DFT results

sudburyite (PdSb) (space group P63/mmc), (10-10) surface, 7.0 Å film by DFT-LDA => surface energy 1.0 J/m²
RuCuBC (010) (space group Amm2), d_slab = 5.3 Å by MACE-MPA-0 (machine-learned potential) => surface energy 1.4 J/m²
β-Ge3N4 (space group P63/m), (0001) surface, 6.2 Å film by DFT-LDA => surface energy 2.3 J/m²
Al₃P₂As (010) (space group Imm2), d_slab = 17.6 Å by GGA-PBE => surface energy 0.9 J/m²
RhPbBi (010) (space group Ima2), d_slab = 6.7 Å by GGA-PBEsol => surface energy 0.5 J/m²
rock-salt AgCl (space group Fm-3m), (110) surface, 21.2 Å film by GGA-PBE (remark: doubtful: it includes the strain energy of another functional's geometry) => surface energy 0.2 J/m²
RhPt (11-20) (space group R-3m), d_slab = 9.7 Å by GGA-PBE => surface energy 2.1 J/m²
Mo2CoS4 (space group C2/m), (010) surface, 8.0 Å film by PET-OMat-S (machine-learned potential) => surface energy 0.8 J/m²
rock-salt lanthanum arsenide (001) (space group Fm-3m), d_slab = 6.2 Å by GGA-PBEsol (remark: doubtful: it includes the strain energy of another functional's geometry) => surface energy 0.7 J/m²
ordered AlP₀.₅As₀.₅ (11-20) (space group R3m), d_slab = 9.9 Å by rev-vdW-DF2 (remark: doubtful: it includes the strain energy of another functional's geometry) => surface energy 1.0 J/m²
NiAs-type lanthanum monoiodide (11-20), d_slab = 4.0 Å by PET-OMat-S (machine-learned potential) => surface energy 0.5 J/m²
TiMo (100) (space group Cmmm), d_slab = 4.8 Å by GGA-PBE => surface energy 2.4 J/m²
Mo₄Ag (010) (space group Fmmm), d_slab = 6.6 Å by EAM (force field) => surface energy 1.8 J/m²
Li₅In₄ (11-20) (space group P-3m1), d_slab = 9.4 Å by r2SCAN meta-GGA (remark: doubtful: it includes the strain energy of another functional's geometry) => surface energy 0.7 J/m²
ordered Hf₀.₅Zr₀.₅O₂ (010) (space group Pc), d_slab = 10.6 Å by GGA-PBEsol (remark: doubtful: it includes the strain energy of another functional's geometry) => surface energy 1.6 J/m²
aluminium niobate (010) (space group Pbcn), d_slab = 16.9 Å by SevenNet-0 (machine-learned potential) => surface energy 1.0 J/m²